DFT results

Calculations on Ho2NiB4O10 (P2_1/c, No. 14) with r²SCAN+U and HSE06 yield a highest infrared-active longitudinal optical mode frequency of 1327 cm⁻¹.